Within RPBE, Ru diffusion along the Σ5 (001) twist grain boundary in fcc Rh (remark: the same calculation in r2SCAN missed its lab check; may depend on the cell's width) is found to have a Ru interstitial(cy) migration barrier along [310] of 0.51 eV and a Ru interstitial(cy) migration barrier along [-130] of 0.51 eV.